First-principles data

Compound & Space group & Case & Theory & Result \\
\hline
Ba$_4$As$_3$ & I-43d, no. 220 & uniaxial strain ∥ [001]: -4.5% & PET-OMat-S (machine-learned potential) & average volume per atom 35.5 Å³ per atom \\
HfNbCN & P3m1, no. 156 & - & PET-OMat-S (machine-learned potential) & E$_{form}$ -0.76 eV atom⁻¹ \\